Calculated properties

[r2SCAN+rVV10] S0.5Ge0.3Te0.2 glass (remark: a learned potential made the glass): harmonic lattice specific heat C_V at 500 K = 0.379 J g⁻¹ K⁻¹, harmonic lattice specific heat C_V at 600 K = 0.383 J g⁻¹ K⁻¹
[r2SCAN+rVV10] C–H glass (81 at.% C and 19 at.% H, ρ = 2.298 g/cm³) (remark: a learned potential made the glass): harmonic lattice specific heat C_V at 100 K = 0.124 J g⁻¹ K⁻¹, harmonic lattice specific heat C_V at 150 K = 0.270 J g⁻¹ K⁻¹, harmonic lattice specific heat C_V at 200 K = 0.442 J g⁻¹ K⁻¹, harmonic lattice specific heat C_V at 250 K = 0.624 J g⁻¹ K⁻¹, harmonic lattice specific heat C_V at 300 K = 0.804 J g⁻¹ K⁻¹, harmonic lattice specific heat C_V at 400 K = 1.13 J g⁻¹ K⁻¹
[r2SCAN meta-GGA] B40Mo31Ti10W19 glass (remark: a learned potential made the glass): harmonic lattice specific heat C_V at 500 K = 0.307 J g⁻¹ K⁻¹, harmonic lattice specific heat C_V at 600 K = 0.316 J g⁻¹ K⁻¹
[r2SCAN+rVV10] SiCaOxNy glass (Si:Ca = 56:44, O:N = 82:18) (remark: a learned potential made the glass): harmonic lattice specific heat C_V at 100 K = 0.276 J g⁻¹ K⁻¹, harmonic lattice specific heat C_V at 150 K = 0.429 J g⁻¹ K⁻¹, harmonic lattice specific heat C_V at 200 K = 0.550 J g⁻¹ K⁻¹, harmonic lattice specific heat C_V at 250 K = 0.645 J g⁻¹ K⁻¹, harmonic lattice specific heat C_V at 300 K = 0.722 J g⁻¹ K⁻¹, harmonic lattice specific heat C_V at 400 K = 0.832 J g⁻¹ K⁻¹
[r2SCAN+rVV10] Ge8Sb27Se57Te8 glass (remark: a learned potential made the glass): harmonic lattice specific heat C_V at 100 K = 0.199 J g⁻¹ K⁻¹, harmonic lattice specific heat C_V at 150 K = 0.230 J g⁻¹ K⁻¹, harmonic lattice specific heat C_V at 200 K = 0.244 J g⁻¹ K⁻¹, harmonic lattice specific heat C_V at 250 K = 0.251 J g⁻¹ K⁻¹, harmonic lattice specific heat C_V at 300 K = 0.255 J g⁻¹ K⁻¹, harmonic lattice specific heat C_V at 400 K = 0.260 J g⁻¹ K⁻¹
[r2SCAN+rVV10] amorphous Hf52Si48 oxynitride with 50% N (remark: a learned potential made the glass): harmonic lattice specific heat C_V at 100 K = 0.125 J g⁻¹ K⁻¹, harmonic lattice specific heat C_V at 150 K = 0.191 J g⁻¹ K⁻¹, harmonic lattice specific heat C_V at 200 K = 0.247 J g⁻¹ K⁻¹, harmonic lattice specific heat C_V at 250 K = 0.292 J g⁻¹ K⁻¹, harmonic lattice specific heat C_V at 300 K = 0.329 J g⁻¹ K⁻¹, harmonic lattice specific heat C_V at 400 K = 0.382 J g⁻¹ K⁻¹
[r2SCAN+rVV10] ScHfZrOxNy glass (Sc:Hf:Zr = 37:35:28, O:N = 88:12) (remark: a learned potential made the glass): harmonic lattice specific heat C_V at 100 K = 0.150 J g⁻¹ K⁻¹, harmonic lattice specific heat C_V at 150 K = 0.236 J g⁻¹ K⁻¹, harmonic lattice specific heat C_V at 200 K = 0.304 J g⁻¹ K⁻¹, harmonic lattice specific heat C_V at 250 K = 0.354 J g⁻¹ K⁻¹, harmonic lattice specific heat C_V at 300 K = 0.389 J g⁻¹ K⁻¹, harmonic lattice specific heat C_V at 400 K = 0.434 J g⁻¹ K⁻¹
[r2SCAN+rVV10] an amorphous solid of 25.0% Ag, 25.0% Sb, 50.0% Te by atoms (remark: a learned potential made the glass): harmonic lattice specific heat C_V at 500 K = 0.204 J g⁻¹ K⁻¹, harmonic lattice specific heat C_V at 600 K = 0.205 J g⁻¹ K⁻¹
[r2SCAN+rVV10] As27Ge22Te51 glass (remark: a learned potential made the glass): harmonic lattice specific heat C_V at 100 K = 0.187 J g⁻¹ K⁻¹, harmonic lattice specific heat C_V at 150 K = 0.215 J g⁻¹ K⁻¹, harmonic lattice specific heat C_V at 200 K = 0.227 J g⁻¹ K⁻¹, harmonic lattice specific heat C_V at 250 K = 0.234 J g⁻¹ K⁻¹, harmonic lattice specific heat C_V at 300 K = 0.237 J g⁻¹ K⁻¹, harmonic lattice specific heat C_V at 400 K = 0.241 J g⁻¹ K⁻¹
[r2SCAN+rVV10] Ta0.76Bi0.24O2.26 glass (remark: a learned potential made the glass): harmonic lattice specific heat C_V at 100 K = 0.129 J g⁻¹ K⁻¹, harmonic lattice specific heat C_V at 150 K = 0.182 J g⁻¹ K⁻¹, harmonic lattice specific heat C_V at 200 K = 0.222 J g⁻¹ K⁻¹, harmonic lattice specific heat C_V at 250 K = 0.253 J g⁻¹ K⁻¹, harmonic lattice specific heat C_V at 300 K = 0.275 J g⁻¹ K⁻¹, harmonic lattice specific heat C_V at 400 K = 0.305 J g⁻¹ K⁻¹
[r2SCAN+rVV10] Ga18S49Se33 glass (remark: a learned potential made the glass): harmonic lattice specific heat C_V at 500 K = 0.443 J g⁻¹ K⁻¹, harmonic lattice specific heat C_V at 600 K = 0.448 J g⁻¹ K⁻¹
[r2SCAN+rVV10] Sb8Sn13Te79 glass (remark: a learned potential made the glass): harmonic lattice specific heat C_V at 500 K = 0.197 J g⁻¹ K⁻¹, harmonic lattice specific heat C_V at 600 K = 0.197 J g⁻¹ K⁻¹
[r2SCAN+rVV10] amorphous Sb48Ge5Se47 (remark: a learned potential made the glass): harmonic lattice specific heat C_V at 500 K = 0.248 J g⁻¹ K⁻¹, harmonic lattice specific heat C_V at 600 K = 0.249 J g⁻¹ K⁻¹
[r2SCAN+rVV10] AlSiYOxNy glass (Al:Si:Y = 45:30:25, O:N = 88:12) (remark: a learned potential made the glass): harmonic lattice specific heat C_V at 500 K = 0.787 J g⁻¹ K⁻¹, harmonic lattice specific heat C_V at 600 K = 0.828 J g⁻¹ K⁻¹
[r2SCAN+rVV10] Zn0.62Al0.38O1.19 glass (remark: a learned potential made the glass): harmonic lattice specific heat C_V at 500 K = 0.688 J g⁻¹ K⁻¹, harmonic lattice specific heat C_V at 600 K = 0.713 J g⁻¹ K⁻¹
[r2SCAN meta-GGA] glassy B22Co45Fe18Sc15 (remark: a learned potential made the glass): harmonic lattice specific heat C_V at 500 K = 0.514 J g⁻¹ K⁻¹, harmonic lattice specific heat C_V at 600 K = 0.523 J g⁻¹ K⁻¹
[r2SCAN meta-GGA] amorphous W55Mo40N5 (remark: a learned potential made the glass; some cells are partly ordered): harmonic lattice specific heat C_V at 100 K = 0.117 J g⁻¹ K⁻¹, harmonic lattice specific heat C_V at 150 K = 0.143 J g⁻¹ K⁻¹, harmonic lattice specific heat C_V at 200 K = 0.155 J g⁻¹ K⁻¹, harmonic lattice specific heat C_V at 250 K = 0.162 J g⁻¹ K⁻¹, harmonic lattice specific heat C_V at 300 K = 0.166 J g⁻¹ K⁻¹, harmonic lattice specific heat C_V at 400 K = 0.170 J g⁻¹ K⁻¹
[r2SCAN+rVV10] SiAlOxNy glass (Si:Al = 74:26, O:N = 92:8) (remark: a learned potential made the glass): harmonic lattice specific heat C_V at 100 K = 0.254 J g⁻¹ K⁻¹, harmonic lattice specific heat C_V at 150 K = 0.410 J g⁻¹ K⁻¹, harmonic lattice specific heat C_V at 200 K = 0.542 J g⁻¹ K⁻¹, harmonic lattice specific heat C_V at 250 K = 0.652 J g⁻¹ K⁻¹, harmonic lattice specific heat C_V at 300 K = 0.745 J g⁻¹ K⁻¹, harmonic lattice specific heat C_V at 400 K = 0.885 J g⁻¹ K⁻¹
[r2SCAN+rVV10] In0.39Sn0.38Ga0.23O1.69 glass (remark: a learned potential made the glass): harmonic lattice specific heat C_V at 500 K = 0.452 J g⁻¹ K⁻¹, harmonic lattice specific heat C_V at 600 K = 0.467 J g⁻¹ K⁻¹
[r2SCAN+rVV10] Ge33Se51Te16 glass (remark: a learned potential made the glass): harmonic lattice specific heat C_V at 100 K = 0.204 J g⁻¹ K⁻¹, harmonic lattice specific heat C_V at 150 K = 0.243 J g⁻¹ K⁻¹, harmonic lattice specific heat C_V at 200 K = 0.263 J g⁻¹ K⁻¹, harmonic lattice specific heat C_V at 250 K = 0.273 J g⁻¹ K⁻¹, harmonic lattice specific heat C_V at 300 K = 0.279 J g⁻¹ K⁻¹, harmonic lattice specific heat C_V at 400 K = 0.286 J g⁻¹ K⁻¹
[r2SCAN+rVV10] SiMgOxNy glass (Si:Mg = 84:16, O:N = 51:49) (remark: a learned potential made the glass): harmonic lattice specific heat C_V at 100 K = 0.213 J g⁻¹ K⁻¹, harmonic lattice specific heat C_V at 150 K = 0.371 J g⁻¹ K⁻¹, harmonic lattice specific heat C_V at 200 K = 0.511 J g⁻¹ K⁻¹, harmonic lattice specific heat C_V at 250 K = 0.631 J g⁻¹ K⁻¹, harmonic lattice specific heat C_V at 300 K = 0.731 J g⁻¹ K⁻¹, harmonic lattice specific heat C_V at 400 K = 0.880 J g⁻¹ K⁻¹
[r2SCAN+rVV10] C0.42Si0.42N0.16 glass (ρ = 2.716 g/cm³) (remark: a learned potential made the glass): harmonic lattice specific heat C_V at 100 K = 0.164 J g⁻¹ K⁻¹, harmonic lattice specific heat C_V at 150 K = 0.333 J g⁻¹ K⁻¹, harmonic lattice specific heat C_V at 200 K = 0.493 J g⁻¹ K⁻¹, harmonic lattice specific heat C_V at 250 K = 0.633 J g⁻¹ K⁻¹, harmonic lattice specific heat C_V at 300 K = 0.749 J g⁻¹ K⁻¹, harmonic lattice specific heat C_V at 400 K = 0.917 J g⁻¹ K⁻¹
[r2SCAN+rVV10] aluminum strontium oxide glass (Sr/(Al+Sr) = 0.21) (remark: a learned potential made the glass): harmonic lattice specific heat C_V at 500 K = 0.816 J g⁻¹ K⁻¹, harmonic lattice specific heat C_V at 600 K = 0.855 J g⁻¹ K⁻¹
[r2SCAN+rVV10] Si0.64N0.36 glass (ρ = 2.362 g/cm³) (remark: a learned potential made the glass): harmonic lattice specific heat C_V at 500 K = 0.913 J g⁻¹ K⁻¹, harmonic lattice specific heat C_V at 600 K = 0.958 J g⁻¹ K⁻¹